Calculations on CHgZr2 [No. 194] with r2SCAN yield a shear modulus of 62 GPa and a Young's modulus of 159 GPa.